{"formula": "Zn(NH3)2Cl2", "sg": "Ima2", "xc": "r²SCAN+rVV10", "hole effective mass along a [m_e]": 0.72, "m*h,b [m_e]": 3.4, "hole mass parallel to the c-axis [m_e]": 5.1}
{"formula": "Mn2SiO4", "sg": "Pnma", "xc": "r²SCAN+U", "m*h,b [m_e]": 1.7, "hole mass parallel to the c-axis [m_e]": 4.1, "hole effective mass along a [m_e]": 39}
{"formula": "C18H6Mg3O12", "sg": "R-3", "xc": "r²SCAN+rVV10", "hole effective mass in the ab plane [m_e]": 13, "hole mass parallel to the c-axis [m_e]": 8.3}
{"formula": "TaAsO4", "sg": "P-1", "xc": "r²SCAN", "mh* at 11° from [101] [m_e]": 1.4, "mh* at 17° from [10−1] [m_e]": 2.7, "hole effective mass mh* at 14° from the b* axis [m_e]": 7.8}